Calculated properties

When CoBr2 (space group P-3m1) is calculated with r2SCAN+U+rVV10, the heat capacity per unit mass at constant volume and 298 K is 0.330 kJ/(kg K).
When AlBiBr6 (space group P-1) is calculated with r2SCAN+rVV10, the heat capacity per unit mass at constant volume and 298 K is 0.265 kJ/(kg K).
When CsAlH4 (space group Pnma) is calculated with r2SCAN meta-GGA, the heat capacity per unit mass at constant volume and 298 K is 0.520 kJ/(kg K).
When Sr4NF5 (space group Immm) is calculated with r2SCAN meta-GGA, the heat capacity per unit mass at constant volume and 298 K is 0.493 kJ/(kg K).
We ran r2SCAN+U on MgMnF5 (space group P-1) and found that its heat capacity per unit mass at constant volume and 298 K is 0.820 kJ/(kg K).
When Ba2CuAsO (space group P21/m) is calculated with r2SCAN+rVV10, the heat capacity per unit mass at constant volume and 298 K is 0.276 kJ/(kg K).
We ran r2SCAN meta-GGA on calcium pyrovanadate (space group C2/m) and found that its heat capacity per unit mass at constant volume and 298 K is 0.694 kJ/(kg K).
When Nd2SiO4Se (space group Pbcm) is calculated with r2SCAN meta-GGA, the heat capacity per unit mass at constant volume and 298 K is 0.329 kJ/(kg K).